Computed values

| compound | space group | case | functional | remark | result |
|---|---|---|---|---|---|
| NbAs₂ | C2/m | substitutional Cr impurity at the Nb site, 16.7% Cr | r2SCAN+rVV10 | - | largest atomic spin magnetic moment 2.215 μ_B |
| CuF3 | C2/m | - | r2SCAN+D3(BJ) | - | largest atomic spin magnetic moment 1.204 μ_B |
| CsRbMnI₆ | F4̄3m | - | MS0 | - | largest atomic spin magnetic moment 3.328 μ_B; energy of mixing ΔE_mix (reference states: Rb₂MnI₆ and Cs₂MnI₆, both in space group Fm3̄m) 0.886 meV per atom |
| Pt3AgCu8 | - | (001) film, about 13 Å thick ({111} on the underlying cubic axes), with Co for the outermost Cu | HSE06 hybrid DFT | - | largest atomic spin magnetic moment 2.465 μ_B |
| Sn₂NiF₆ | P3̄ | (101̄0) surface plane, 5.1 Å film | r2SCAN+rVV10 | - | largest atomic spin magnetic moment 1.748 μ_B |
| Ca8Y15PbO32 | R-3m | - | HLE16 | - | largest atomic spin magnetic moment 0.239 μ_B |
| M-type GdTaO4 | C2/c | - | r2SCAN-L | - | largest atomic spin magnetic moment 6.746 μ_B |
| post-perovskite MgGeO₃ | Cmcm | substitutional Mo impurity at the Ge site, 1 in 6 | r2SCAN+rVV10 | doubtful: differences from other cells or methods may come from unequal k-meshes, smearings or other settings | largest atomic spin magnetic moment 1.201 μ_B |
| MoO₂ | Fm3̄m | (311) surface plane, 8.9 Å film | HISS | - | largest atomic spin magnetic moment 1.459 μ_B |
| rhombohedral V₂O₃ | - | (112̄0) surface plane, 4.8 Å film | HISS | - | largest atomic spin magnetic moment 1.714 μ_B |
| W₂V₂S₅Se₃ | P3m1 | - | HSE06+D3(BJ) | - | largest atomic spin magnetic moment 1.196 μ_B |
| CuSiO₃ | Pmma | - | vdW-DF2 | not the ground state | largest atomic spin magnetic moment 0.619 μ_B |